First-principles data

compound, case, method, remark, initial-state O 1s binding-energy shift (relative to its element's mean in the defect-free film) [eV], initial-state O 1s binding-energy shift (relative to the same atom without the defect) [eV]
amorphous InGaZnO4 (cooled at 3 K/ps), "O atom (bonded to 1 In and 2 Ga; to 2 In and 1 Ga without the defect; 2.89 Å from the defect) at an O vacancy (charge 0; the missing O was bonded to 1 Ga and 2 Zn; nearest metals Ga at 1.4 Å, Zn at 1.8 Å, Zn at 1.9 Å, Ga at 2.9 Å and Ga at 3.0 Å)", DFT-r2SCAN, not checked against measurements; a learned potential made the glass; with the core hole its sign may differ, -0.31, 0.18